At the r2SCAN with a full core hole level, an O atom (of a hydroxyl; neighbours Ga at 1.95 Å (which has 4 O), In at 2.31 Å (5 O), In at 2.37 Å (5 O); H at 0.983 Å; 0.98 Å from the defect) at interstitial H (charge +1; as a hydroxyl; nearest metals Ga at 2.4 Å, Ga at 2.6 Å, In at 2.7 Å, In at 2.8 Å and In at 2.8 Å) in amorphous InGaZnO4 (remark: such values missed their lab check; a learned potential made the glass) shows a chemical shift of the O K absorption edge onset vs. the same atom with the defect absent of 2.15 eV and a ΔE_centroid (O K-edge XAS, relative to the same atom without the defect) of 0.87 eV. At the r2SCAN with half a core hole level, the O atom (of those within 4 Å) whose 1s level changes most at an O vacancy (charge +2) in amorphous In-Ga-Zn oxide (In:Ga:Zn = 1:3:6) (remark: such values missed their lab check; a learned potential made the glass; some sites aren't minima in HSE06; some sites include a lasting rearrangement of the glass) shows a site-averaged O K-edge onset shift ΔE_onset for O bonded to 2 Ga and 1 Zn (3 sites, relative to the same atom in the defect-free cell) of -0.16 eV, a shift of the onset of the O K-edge absorption (relative to the same atom without the defect, mean over the 3 sites where it's bonded to 1 In, 1 Ga and 1 Zn) of -0.13 eV, a shift of the onset of the O K-edge absorption (relative to the same atom without the defect, mean over the 4 sites where it's bonded to 1 In, 1 Ga and 2 Zn) of -0.08 eV, a ⟨ΔE_centroid⟩ (O K-edge XAS, same atom with defect minus without, mean over 17 sites) of -0.03 eV, an O K-edge absorption centroid shift relative to the same atom without the defect, minimum over 17 sites of -0.49 eV and a defect-induced shift of the O K-edge XAS centroid for the same atom (highest of 17 sites) of 0.38 eV. According to r2SCAN with half a core hole, an O atom (neighbours Zn at 1.90 Å (which has 3 O), Zn at 1.98 Å (4 O), Zn at 2.00 Å (4 O), In at 2.24 Å (6 O); 2.55 Å from the defect) at an O vacancy (charge +2; the missing O was bonded to 2 In and 2 Zn; nearest metals Zn at 2.1 Å, In at 2.1 Å, In at 2.5 Å, Zn at 2.7 Å and Zn at 3.3 Å) in amorphous In-Ga-Zn-O (In:Ga:Zn = 1:1:2) (remark: such values missed their lab check; a learned potential made the glass) has a chemical shift of the O K absorption edge onset vs. the same atom with the defect absent of -0.24 eV and a ΔE_centroid (O K-edge XAS, relative to the same atom without the defect) of -0.10 eV. At the LAK with a full core hole on r2SCAN geometries level, an O atom (of a hydroxyl; neighbours Ga at 1.87 Å (which has 4 O), Ga at 1.95 Å (5 O); H at 1.002 Å; 1.0 Å from the defect) at interstitial H (charge +1; as a hydroxyl; nearest metals Ga at 2.4 Å, Ga at 2.4 Å, Ga at 2.7 Å, Ga at 2.7 Å and Ga at 2.7 Å) in amorphous form of Ga2O3 (remark: such values missed their lab check; a learned potential made the glass) shows a chemical shift of the O K absorption edge onset vs. the same atom with the defect absent of 2.05 eV and a ΔE_centroid (O K-edge XAS, relative to the same atom without the defect) of 0.97 eV. According to r2SCAN with half a core hole, an O atom (neighbours Ga at 1.86 Å (which has 5 O), Zn at 1.91 Å (4 O), In at 2.06 Å (5 O); 2.53 Å from the defect) at an O vacancy (charge +2; the missing O was bonded to 1 In and 2 Ga; nearest metals In at 1.8 Å, Ga at 1.9 Å, Ga at 2.2 Å, Ga at 3.5 Å and Zn at 3.7 Å) in amorphous In-Ga-Zn-O (In:Ga:Zn = 1:2:1) (remark: such values missed their lab check; a learned potential made the glass; includes a lasting rearrangement of the glass) has a chemical shift of the O K absorption edge onset vs. the same atom with the defect absent of -0.87 eV and a ΔE_centroid (O K-edge XAS, relative to the same atom without the defect) of 0.84 eV. At the r2SCAN with half a core hole level, an O atom (neighbours In at 2.05 Å (which has 5 O), In at 2.09 Å (5 O), In at 2.18 Å (6 O); 2.54 Å from the defect) at an O vacancy (charge 0; the missing O was bonded to 4 In; nearest metals In at 1.9 Å, In at 2.1 Å, In at 2.2 Å, In at 2.4 Å and Zn at 3.5 Å) in amorphous In-Zn oxide (In:Zn = 1:1) (remark: such values missed their lab check; a learned potential made the glass; it may ionize in a larger cell) shows a chemical shift of the O K absorption edge onset vs. the same atom with the defect absent of -0.50 eV and a ΔE_centroid (O K-edge XAS, relative to the same atom without the defect) of -0.47 eV. According to r2SCAN with half a core hole, an O atom (of a hydroxyl; neighbours Zn at 1.97 Å (which has 5 O), In at 2.31 Å (5 O), In at 2.34 Å (5 O); H at 0.998 Å; 1.0 Å from the defect) at interstitial H (charge +1; as a hydroxyl; nearest metals Zn at 2.3 Å, Zn at 2.3 Å, In at 2.6 Å, In at 2.9 Å and In at 3.0 Å) in amorphous In-Ga-Zn oxide (In:Ga:Zn = 3:1:2) (remark: such values missed their lab check; a learned potential made the glass) has a chemical shift of the O K absorption edge onset vs. the same atom with the defect absent of 1.71 eV and a ΔE_centroid (O K-edge XAS, relative to the same atom without the defect) of 1.52 eV. At the r2SCAN with a full core hole level, an O atom (neighbours Ga at 1.83 Å (which has 4 O), In at 2.05 Å (5 O), In at 2.19 Å (6 O); 2.9 Å from the defect) at an O vacancy (charge 0; the missing O was bonded to 3 In; nearest metals In at 1.7 Å, In at 1.9 Å, In at 2.6 Å, Ga at 3.4 Å and Ga at 3.5 Å) in non-crystalline In-Ga oxide of metal composition In:Ga = 1:1 (remark: such values missed their lab check; a learned potential made the glass) shows a chemical shift of the O K absorption edge onset vs. the same atom with the defect absent of -0.61 eV and a ΔE_centroid (O K-edge XAS, relative to the same atom without the defect) of -0.04 eV. According to LAK with a full core hole on r2SCAN geometries, an O atom (of a hydroxyl; neighbours Ga at 1.91 Å (which has 4 O), In at 2.22 Å (6 O), In at 2.27 Å (6 O); H at 0.994 Å; 0.99 Å from the defect) at interstitial H (charge +1; as a hydroxyl; nearest metals Ga at 2.3 Å, In at 2.6 Å, In at 2.8 Å, In at 3.0 Å and In at 3.0 Å) in non-crystalline In-Ga oxide of metal composition In:Ga = 3:1 (remark: such values missed their lab check; a learned potential made the glass) has a chemical shift of the O K absorption edge onset vs. the same atom with the defect absent of 1.87 eV and a ΔE_centroid (O K-edge XAS, relative to the same atom without the defect) of 1.18 eV. At the r2SCAN with a full core hole level, an O atom (of a hydroxyl; neighbours In at 2.07 Å (which has 5 O), In at 2.16 Å (6 O); H at 0.999 Å; 1.0 Å from the defect) at interstitial H (charge +1; as a hydroxyl; nearest metals In at 2.7 Å, In at 2.8 Å, In at 2.9 Å, In at 3.0 Å and In at 3.1 Å) in amorphous In-Ga-Zn-O (In:Ga:Zn = 4:1:1) (remark: such values missed their lab check; a learned potential made the glass; includes a lasting rearrangement of the glass) shows a chemical shift of the O K absorption edge onset vs. the same atom with the defect absent of 2.31 eV and a ΔE_centroid (O K-edge XAS, relative to the same atom without the defect) of 1.27 eV. According to LAK with a full core hole on r2SCAN geometries, an O atom (of a hydroxyl; neighbours In at 2.14 Å (which has 5 O), In at 2.20 Å (6 O), Zn at 2.47 Å (5 O); H at 0.994 Å; 0.99 Å from the defect) at interstitial H (charge +1; as a hydroxyl; nearest metals In at 2.5 Å, In at 2.7 Å, In at 2.7 Å, Zn at 2.8 Å and Zn at 3.0 Å) in amorphous In-Ga-Zn-O (In:Ga:Zn = 5:1:6) (remark: such values missed their lab check; a learned potential made the glass) has a chemical shift of the O K absorption edge onset vs. the same atom with the defect absent of 1.76 eV and a ΔE_centroid (O K-edge XAS, relative to the same atom without the defect) of 1.40 eV. At the LAK with a full core hole on r2SCAN geometries level, an O atom (neighbours Zn at 1.88 Å (which has 4 O), Zn at 1.91 Å (4 O), In at 2.07 Å (5 O); 3.73 Å from the defect) at an O vacancy (charge 0; the missing O was bonded to 3 In; nearest metals In at 2.0 Å, Zn at 2.2 Å, In at 2.4 Å, In at 2.5 Å and In at 2.9 Å) in amorphous In-Ga-Zn oxide (In:Ga:Zn = 5:1:3) (remark: such values missed their lab check; a learned potential made the glass; the structure isn't a minimum in HSE06; it may ionize in a larger cell) shows a chemical shift of the O K absorption edge onset vs. the same atom with the defect absent of -0.33 eV and a ΔE_centroid (O K-edge XAS, relative to the same atom without the defect) of 0.07 eV. According to r2SCAN with a full core hole, an O atom (neighbours Zn at 1.94 Å (which has 4 O), Zn at 1.98 Å (4 O), Zn at 1.99 Å (5 O), Zn at 2.15 Å (4 O); 3.55 Å from the defect) at an O vacancy (charge 0; the missing O was bonded to 4 Zn; nearest metals Zn at 1.5 Å, Zn at 1.9 Å, Zn at 2.2 Å, Zn at 2.3 Å and Zn at 3.3 Å) in non-crystalline In-Zn oxide of metal composition In:Zn = 1:3 (remark: such values missed their lab check; a learned potential made the glass; includes a lasting rearrangement of the glass) has a chemical shift of the O K absorption edge onset vs. the same atom with the defect absent of -0.20 eV and a ΔE_centroid (O K-edge XAS, relative to the same atom without the defect) of -0.02 eV. At the r2SCAN with half a core hole level, an O atom (of a hydroxyl; neighbours In at 2.17 Å (which has 5 O), In at 2.29 Å (6 O), In at 2.37 Å (6 O); H at 0.986 Å; 0.99 Å from the defect) at interstitial H (charge +1; as a hydroxyl; nearest metals In at 2.5 Å, Ga at 2.7 Å, In at 2.7 Å, In at 2.8 Å and In at 3.1 Å) in amorphous In-Ga-Zn-O (In:Ga:Zn = 2:1:1) (remark: such values missed their lab check; a learned potential made the glass) shows a chemical shift of the O K absorption edge onset vs. the same atom with the defect absent of 1.92 eV and a ΔE_centroid (O K-edge XAS, relative to the same atom without the defect) of 1.45 eV. At the r2SCAN with half a core hole level, an O atom (neighbours In at 2.08 Å (which has 5 O), In at 2.17 Å (5 O), In at 2.31 Å (6 O), In at 2.42 Å (6 O); 2.47 Å from the defect) at an O vacancy (charge +2; the missing O was bonded to 4 In; nearest metals In at 2.3 Å, In at 2.4 Å, In at 2.4 Å, In at 2.8 Å and In at 3.4 Å) in amorphous In-Ga-Zn-O (In:Ga:Zn = 10:1:1) (remark: such values missed their lab check; a learned potential made the glass) shows a chemical shift of the O K absorption edge onset vs. the same atom with the defect absent of -1.08 eV and a ΔE_centroid (O K-edge XAS, relative to the same atom without the defect) of 0.26 eV. According to r2SCAN with half a core hole, an O atom (of a hydroxyl; neighbours In at 2.28 Å (which has 6 O), In at 2.30 Å (6 O), In at 2.31 Å (6 O); H at 0.977 Å; 0.98 Å from the defect) at interstitial H (charge +1; as a hydroxyl; nearest metals In at 2.6 Å, Zn at 2.7 Å, In at 2.7 Å, Ga at 2.7 Å and In at 2.8 Å) in amorphous In-Ga-Zn oxide (In:Ga:Zn = 3:1:1) (remark: such values missed their lab check; a learned potential made the glass) has a chemical shift of the O K absorption edge onset vs. the same atom with the defect absent of 1.89 eV and a ΔE_centroid (O K-edge XAS, relative to the same atom without the defect) of 1.14 eV. According to LAK with a full core hole on r2SCAN geometries, an O atom (neighbours In at 2.07 Å (which has 4 O), In at 2.13 Å (4 O), In at 2.26 Å (5 O), In at 2.29 Å (5 O); 3.95 Å from the defect) at an O vacancy (charge +2; the missing O was bonded to 4 In; nearest metals In at 2.2 Å, In at 2.3 Å, In at 2.3 Å, In at 2.7 Å and In at 3.6 Å) in amorphous In2O3 (remark: such values missed their lab check; a learned potential made the glass; includes a lasting rearrangement of the glass) has a chemical shift of the O K absorption edge onset vs. the same atom with the defect absent of 0.03 eV and a ΔE_centroid (O K-edge XAS, relative to the same atom without the defect) of -0.22 eV. According to r2SCAN with half a core hole, an O atom (of a hydroxyl; neighbours Zn at 2.11 Å (which has 4 O), In at 2.28 Å (5 O), In at 2.48 Å (5 O); H at 0.982 Å; 0.98 Å from the defect) at interstitial H (charge +1; as a hydroxyl; nearest metals In at 2.5 Å, Zn at 2.7 Å, In at 2.8 Å, Ga at 2.9 Å and In at 3.1 Å) in amorphous In-Ga-Zn-O (In:Ga:Zn = 2:1:2) (remark: such values missed their lab check; a learned potential made the glass) has a chemical shift of the O K absorption edge onset vs. the same atom with the defect absent of 1.70 eV and a ΔE_centroid (O K-edge XAS, relative to the same atom without the defect) of 1.43 eV. At the LAK with a full core hole on r2SCAN geometries level, an O atom (neighbours Ga at 1.81 Å (which has 4 O), Ga at 1.85 Å (4 O), Zn at 2.13 Å (4 O), In at 2.35 Å (6 O); 3.1 Å from the defect) at an O vacancy (charge +2; the missing O was bonded to 1 In, 1 Ga and 2 Zn; nearest metals Zn at 2.3 Å, Zn at 2.3 Å, Ga at 2.9 Å, Ga at 3.2 Å and In at 3.7 Å) in amorphous In-Ga-Zn-O (In:Ga:Zn = 4:2:3) (remark: such values missed their lab check; a learned potential made the glass; includes a lasting rearrangement of the glass) shows a chemical shift of the O K absorption edge onset vs. the same atom with the defect absent of 0.06 eV and a ΔE_centroid (O K-edge XAS, relative to the same atom without the defect) of -0.11 eV. According to r2SCAN with half a core hole, an O atom (of a hydroxyl; neighbours Zn at 2.05 Å (which has 4 O), Zn at 2.05 Å (4 O), Zn at 2.15 Å (4 O); H at 0.987 Å; 0.99 Å from the defect) at interstitial H (charge +1; as a hydroxyl; nearest metals Zn at 2.5 Å, Zn at 2.5 Å, Zn at 2.6 Å, Zn at 2.7 Å and Ga at 3.2 Å) in amorphous In-Ga-Zn oxide (In:Ga:Zn = 1:1:4) (remark: such values missed their lab check; a learned potential made the glass) has a chemical shift of the O K absorption edge onset vs. the same atom with the defect absent of 2.14 eV and a ΔE_centroid (O K-edge XAS, relative to the same atom without the defect) of 1.17 eV. At the r2SCAN with a full core hole level, an O atom (of a hydroxyl; neighbours Ga at 1.89 Å (which has 4 O), In at 2.17 Å (6 O); H at 0.994 Å; 0.99 Å from the defect) at interstitial H (charge +1; as a hydroxyl; nearest metals Ga at 2.4 Å, In at 2.5 Å, Ga at 2.7 Å, Ga at 2.8 Å and In at 3.2 Å) in amorphous In-Ga-Zn oxide (In:Ga:Zn = 2:2:1) (remark: such values missed their lab check; a learned potential made the glass) shows a chemical shift of the O K absorption edge onset vs. the same atom with the defect absent of 1.40 eV and a ΔE_centroid (O K-edge XAS, relative to the same atom without the defect) of 1.00 eV.